Relaxed structures from a DFT study of a vacancy of Al next to interstitial H in LaAlO3 (R-3c)

They can include metastable forms, forms that only their symmetry keeps from distorting, and reference structures, such as a clean host or a free molecule. Many lattices were held, and may come from another functional. Learned potentials proposed many of the starting structures, and made any amorphous part.

A supercell with the defect (15 Al, 1 H, 16 La and 48 O atoms, charge -2), relaxed in r2SCAN:
80
Lattice="0 -6.1994 8.7408 -5.3688 3.0997 8.7408 -5.3688 -3.0997 -8.7408" pbc="T T T"
La -5.301 -3.111 -5.441
O -5.374 -4.504 -3.447
O -6.731 -2.197 -3.161
O -4.06 -2.129 -3.167
Al -5.363 -3.101 -2.174
O -6.69 -4.053 -1.199
O -3.996 -3.997 -1.226
La -5.337 -6.17 -1.077
La -2.698 -1.588 -1.077
La -8.021 -1.572 -1.03
O -5.373 -1.692 -0.911
Al -2.697 -4.641 -0.015
O -8.066 -3.068 0.828
O -5.334 -7.652 0.916
O -2.661 -2.976 0.924
O -6.647 -0.56 1.092
O -6.729 -5.338 1.198
O -4.064 -5.263 1.158
La -5.533 -3.022 1.165
O -9.404 -0.638 1.201
O -3.996 -0.645 1.17
O -1.312 -0.643 1.196
H -8.708 -1.183 1.624
Al -5.366 -6.197 2.185
Al -2.683 -1.546 2.19
O -6.674 -7.14 3.2
O -4.008 -7.052 3.174
La -2.707 -4.637 3.233
La -8.065 -4.47 3.233
O -4.005 -2.453 3.2
O -1.38 -2.456 3.21
La -5.532 -0.08 3.203
O -9.501 -2.51 3.258
O -6.622 -2.486 3.259
O -5.351 -4.785 3.464
O -2.676 -0.115 3.45
O -8.074 0.003 3.534
Al -2.685 -7.696 4.397
Al -5.346 -3.105 4.394
Al -0.045 -3.112 4.4
O -8.05 -6.047 5.254
O -2.669 -6.036 5.264
La -8.06 -1.545 5.293
O -5.365 -1.401 5.286
La -5.403 -6.199 5.449
La -2.698 -1.521 5.44
O -9.43 -3.768 5.598
O -6.724 -3.729 5.568
O -4.038 -3.736 5.576
O -1.362 -3.71 5.584
O -4.019 0.927 5.584
O -6.706 0.953 5.606
Al -8.054 -4.652 6.556
Al -2.682 -4.65 6.56
Al -5.368 0.002 6.562
O -4.005 -5.588 7.537
O -1.33 -5.569 7.538
O -6.677 -5.532 7.509
O -4.029 -0.952 7.513
O -9.368 -5.601 7.578
La -5.403 -3.071 7.642
O -6.708 -0.915 7.552
O -8.067 -3.251 7.856
O -2.698 -3.26 7.855
O -5.345 1.402 7.87
Al -5.338 -6.178 8.709
Al -0.031 -6.197 8.703
Al -2.696 -1.587 8.717
O -5.323 -4.493 9.632
La -8.009 -4.695 9.869
La -2.689 -4.65 9.891
O -6.725 -2.208 9.925
O -4.049 -2.189 9.935
La -5.315 -0.001 9.899
Al -5.361 -3.103 10.934
O -6.692 -4.003 11.924
O -4.028 -4.01 11.926
O -5.423 -1.696 12.212
Al -2.695 -4.64 13.109
La -5.335 -3.12 14.186

A supercell with the defect (15 Al, 1 H, 16 La and 48 O atoms, charge -2), relaxed in HSE06:
80
Lattice="0 -6.1994 8.7408 -5.3688 3.0997 8.7408 -5.3688 -3.0997 -8.7408" pbc="T T T"
La -5.297 -3.106 -5.442
O -5.374 -4.485 -3.471
O -4.068 -2.102 -3.157
O -6.737 -2.18 -3.141
Al -5.363 -3.101 -2.174
O -3.986 -4.013 -1.251
O -6.683 -4.078 -1.208
La -5.336 -6.167 -1.08
La -2.701 -1.586 -1.079
La -8.02 -1.572 -1.038
O -5.374 -1.713 -0.885
Al -2.697 -4.639 -0.016
O -8.067 -3.054 0.8
O -5.337 -7.633 0.886
O -2.656 -2.959 0.9
O -6.646 -0.538 1.1
O -6.737 -5.32 1.221
O -4.075 -5.235 1.162
La -5.54 -3.027 1.169
O -9.406 -0.612 1.221
O -3.996 -0.628 1.185
O -1.312 -0.621 1.207
H -8.711 -1.179 1.607
Al -5.366 -6.197 2.184
Al -2.683 -1.546 2.19
O -3.999 -7.069 3.149
O -6.663 -7.166 3.193
La -2.71 -4.634 3.226
La -8.068 -4.469 3.234
O -6.619 -2.505 3.249
O -4.003 -2.472 3.189
O -1.38 -2.475 3.195
La -5.536 -0.082 3.199
O -9.503 -2.534 3.25
O -5.344 -4.804 3.489
O -2.672 -0.133 3.476
O -8.07 -0.009 3.568
Al -2.684 -7.696 4.397
Al -5.348 -3.105 4.394
Al -0.046 -3.113 4.399
O -8.05 -6.029 5.226
O -2.671 -6.015 5.235
La -8.06 -1.551 5.302
O -5.37 -1.381 5.262
La -2.697 -1.524 5.44
La -5.404 -6.201 5.452
O -9.434 -3.754 5.615
O -6.729 -3.709 5.579
O -4.042 -3.715 5.595
O -1.365 -3.686 5.598
O -4.02 0.948 5.598
O -6.708 0.978 5.63
Al -8.055 -4.653 6.555
Al -2.682 -4.65 6.56
Al -5.368 0.002 6.563
O -4.002 -5.613 7.523
O -1.326 -5.592 7.517
O -6.674 -5.55 7.491
O -4.025 -0.975 7.492
O -6.702 -0.937 7.542
O -9.364 -5.625 7.565
La -5.402 -3.068 7.637
O -8.068 -3.269 7.879
O -2.696 -3.28 7.885
O -5.339 1.382 7.899
Al -5.339 -6.178 8.709
Al -0.031 -6.198 8.7
Al -2.698 -1.587 8.718
O -5.319 -4.474 9.607
La -8.005 -4.693 9.869
La -2.687 -4.654 9.898
O -6.733 -2.194 9.941
O -4.056 -2.164 9.949
La -5.319 -0.003 9.906
Al -5.36 -3.105 10.935
O -6.683 -4.029 11.912
O -4.022 -4.029 11.91
O -5.428 -1.716 12.236
Al -2.695 -4.642 13.11
La -5.335 -3.124 14.188

A supercell with the defect (15 Al, 1 H, 16 La and 48 O atoms, charge -2), relaxed in PBEsol:
80
Lattice="0 -6.1994 8.7408 -5.3688 3.0997 8.7408 -5.3688 -3.0997 -8.7408" pbc="T T T"
La -5.286 -3.108 -5.448
O -5.374 -4.479 -3.481
O -6.728 -2.167 -3.143
O -4.058 -2.1 -3.145
Al -5.364 -3.1 -2.174
O -6.695 -4.078 -1.219
O -3.997 -4.025 -1.247
La -5.332 -6.166 -1.077
La -2.703 -1.584 -1.08
La -8.024 -1.568 -1.04
O -5.376 -1.717 -0.875
Al -2.697 -4.64 -0.016
O -8.069 -3.034 0.804
O -5.334 -7.631 0.883
O -2.652 -2.955 0.893
O -6.639 -0.547 1.125
O -6.728 -5.303 1.218
O -4.064 -5.235 1.175
La -5.545 -3.022 1.174
O -9.383 -0.603 1.206
O -3.979 -0.611 1.172
O -1.294 -0.627 1.231
H -8.698 -1.217 1.592
Al -5.366 -6.196 2.185
Al -2.683 -1.545 2.191
O -6.673 -7.165 3.181
O -4.008 -7.082 3.155
La -2.714 -4.634 3.224
La -8.072 -4.464 3.237
O -9.514 -2.519 3.222
O -4.026 -2.466 3.167
O -1.402 -2.493 3.211
La -5.529 -0.077 3.201
O -6.646 -2.513 3.254
O -5.341 -4.807 3.496
O -2.676 -0.137 3.482
O -8.07 -0.022 3.566
Al -2.684 -7.695 4.398
Al -5.347 -3.104 4.394
Al -0.045 -3.11 4.4
O -8.051 -6.02 5.216
O -2.667 -6.007 5.227
La -8.055 -1.55 5.304
O -5.369 -1.376 5.252
La -2.693 -1.525 5.443
La -5.407 -6.201 5.452
O -9.412 -3.729 5.6
O -6.707 -3.714 5.598
O -4.019 -3.694 5.586
O -1.342 -3.689 5.625
O -6.701 0.988 5.624
O -4.011 0.951 5.612
Al -8.055 -4.652 6.556
Al -2.682 -4.649 6.562
Al -5.369 0.003 6.563
O -9.386 -5.619 7.543
O -6.696 -5.57 7.504
O -4.024 -5.608 7.5
O -1.349 -5.612 7.531
O -4.034 -0.984 7.498
O -6.715 -0.941 7.523
La -5.398 -3.069 7.638
O -8.069 -3.275 7.888
O -2.699 -3.287 7.896
O -5.343 1.374 7.905
Al -5.339 -6.179 8.71
Al -0.029 -6.204 8.705
Al -2.698 -1.584 8.722
O -5.32 -4.47 9.599
La -8.002 -4.699 9.872
La -2.684 -4.655 9.9
O -6.72 -2.181 9.937
La -5.325 -0.003 9.907
O -4.043 -2.16 9.964
Al -5.36 -3.103 10.935
O -6.696 -4.028 11.901
O -4.037 -4.046 11.914
O -5.426 -1.718 12.245
Al -2.695 -4.642 13.11
La -5.339 -3.121 14.191

A supercell with the defect (15 Al, 1 H, 16 La and 48 O atoms, charge -2), relaxed in RPBE:
80
Lattice="0 -6.1994 8.7408 -5.3688 3.0997 8.7408 -5.3688 -3.0997 -8.7408" pbc="T T T"
La -5.295 -3.109 -5.444
O -5.376 -4.486 -3.472
O -4.061 -2.108 -3.155
O -6.732 -2.177 -3.145
Al -5.363 -3.101 -2.174
O -6.69 -4.071 -1.209
O -3.993 -4.017 -1.246
La -5.337 -6.169 -1.077
La -2.699 -1.584 -1.079
La -8.021 -1.573 -1.033
O -5.372 -1.711 -0.883
Al -2.697 -4.641 -0.016
O -8.067 -3.041 0.818
O -5.329 -7.637 0.891
O -2.659 -2.958 0.898
O -6.656 -0.551 1.112
O -6.733 -5.32 1.213
O -4.071 -5.236 1.168
La -5.533 -3.026 1.17
O -9.393 -0.624 1.218
O -3.995 -0.625 1.182
O -1.307 -0.624 1.214
H -8.696 -1.199 1.61
Al -5.366 -6.197 2.184
Al -2.683 -1.545 2.19
O -6.671 -7.162 3.188
O -4.004 -7.07 3.158
La -2.709 -4.636 3.23
La -8.066 -4.468 3.234
O -9.494 -2.516 3.238
O -6.636 -2.494 3.243
O -4.009 -2.47 3.183
O -1.382 -2.476 3.199
La -5.529 -0.078 3.201
O -5.352 -4.801 3.487
O -2.678 -0.133 3.476
O -8.072 -0.02 3.549
Al -2.684 -7.699 4.395
Al -5.351 -3.102 4.391
Al -0.041 -3.11 4.398
O -8.05 -6.025 5.223
O -2.668 -6.017 5.238
La -8.059 -1.546 5.3
O -5.364 -1.382 5.26
La -2.697 -1.525 5.443
La -5.402 -6.199 5.451
O -9.428 -3.747 5.609
O -6.723 -3.709 5.583
O -4.036 -3.715 5.589
O -1.359 -3.69 5.602
O -4.018 0.948 5.6
O -6.707 0.973 5.62
Al -8.055 -4.653 6.555
Al -2.683 -4.649 6.56
Al -5.369 0.003 6.563
O -6.681 -5.554 7.497
O -4.008 -5.608 7.52
O -1.332 -5.591 7.525
O -4.028 -0.969 7.502
O -6.709 -0.937 7.534
O -9.37 -5.622 7.56
La -5.401 -3.07 7.639
O -8.069 -3.27 7.881
O -2.699 -3.278 7.882
O -5.346 1.382 7.896
Al -5.342 -6.18 8.712
Al -0.029 -6.201 8.703
Al -2.697 -1.582 8.722
O -5.322 -4.477 9.607
La -8.006 -4.699 9.871
La -2.687 -4.652 9.893
O -6.727 -2.19 9.938
La -5.317 -0.001 9.904
O -4.049 -2.167 9.95
Al -5.361 -3.104 10.934
O -6.69 -4.023 11.912
O -4.029 -4.034 11.913
O -5.423 -1.711 12.236
Al -2.695 -4.641 13.11
La -5.337 -3.12 14.189
